{"formula": "Fe13Ni", "sg": "#38", "case": "+0.75% biaxial strain in the (100) plane", "xc": "DFT-PBEsol", "remark": "doubtful", "volume per atom [A^3/atom]": 10.1}
{"formula": "PbSn2Se3", "sg": "#164", "xc": "PET-OMat-S (machine-learned potential)", "volume per atom [A^3/atom]": 28.5}
{"formula": "Na2Li2RhO4", "sg": "#12", "xc": "SevenNet-l3i5 (machine-learned potential)", "volume per atom [A^3/atom]": 11.5}
{"formula": "CsK5P2", "sg": "#156", "xc": "DFT-r2SCAN", "volume per atom [A^3/atom]": 36.9}